At the HSE06 hybrid DFT level, VNi5In (P4/mmm) shows a N(E) within ~0.4 eV of E_F of 0.463 states/eV per atom. According to r²SCAN+D4, a sheet of AuF2 (Cmce) (2 layers) has a cleavage energy E_cl of 0.4 J/m². According to PET-OMat-S (machine-learned potential), the (100) surface of InAlPAs (Pmn21) (6.1 Å film) has a γ_surf of 0.7 J/m². At the DFT (PBEsol) level, the (001) surface of ScPdGa (Pnma) (film 7.5 angstroms in thickness) shows a work function Φ of 4.4 eV. At the HISS level, the (11-20) surface of Ba4N2HBr (R-3m) (film 6.0 angstroms in thickness) shows a calculated min. direct gap of 1.622 eV. At the HSE06 hybrid DFT level, Mg2HgHf3Ti3Ag3 (Cmm2) shows a N(E) within ~0.4 eV of E_F of 0.372 states/eV per atom and a ΔE_mix vs. P4mm MgHfTiAg and P4mm HgHfTiAg of -22.03 meV/atom. At the DFT (PBEsol) level, Au-site Hg in KAuC2 (P4/mmm) (on 1 of 8 sublattice sites) shows a calculated maximum gap around the Fermi energy of 1.474 eV and a calculated HOMO-LUMO gap of 0.000 eV. At the rVV10 level, the neutral Te vacancy (site 5 of 8) in Sn2BiSb3Te8 (Cm) (42-atom cell, chemical potentials of the pure elements) shows a formation energy E_f of 1.6 eV. At the r2SCAN meta-GGA level, the (10-10) surface of Ti5Ni7 (P-3m1) (film 12.4 angstroms in thickness) shows a γ_surf of 2.3 J/m². According to HSE06 hybrid DFT, the (100) surface of SnGe7C2 (I-4m2) (film 7.4 angstroms in thickness) has a calculated bandgap of 0.0 eV. At the HSE06 hybrid DFT level, the neutral Ti vacancy (11-fold site) in Ti2Si (P31m) (27-atom simulation cell, Si-rich chemical potentials) (remark: doubtful: it includes the strain energy of another functional's geometry) shows a formation energy E_f of 3.1 eV. At the HSE06 hybrid DFT level, ScTiAg4 (P4/mmm) shows a N(E) within ~0.2 eV of E_F of 0.290 states/eV per atom, a spin polarization around the Fermi energy of 1.98 % and a maximum local spin moment of 0.954 μ_B. At the DFT (PBEsol) level, the (100) surface of CrAl4 (I4/m) (9.7 Å film) shows a total magnetic moment per atom of 0.3 Bohr magnetons per atom. According to BEEF-vdW, HgZn3S3Se (R3m) (remark: doubtful: it includes the strain energy of another functional's geometry) has a ΔE_f of -0.6 eV atom⁻¹. At the r²SCAN+SOC level, a neutral Nb vacancy in NbIn (I4/mmm) (24-atom cell) shows a N(E) within ~0.4 eV of E_F of 0.579 states/eV per atom. According to DFT (PBEsol), Mg-site Cr in antifluorite magnesium silicide (on 1 of 32 sublattice sites) has a M_tot per cell of 4 μ_B and a maximum local spin moment of 3.425 μ_B.